Simulation summary

We ran r²SCAN on Cr₂VNb₂N₅ (P1) (ordered Cm structure) and found that its theoretical density is 6.983 g/cm^3 and its mean nearest-neighbour distance is 2.079 Å.
We ran r²SCAN on ZrGeO4 (P-4m2) (remark: doubtful) and found that its harmonic average of the effective mass of holes over crystal directions is 1.576 mₑ.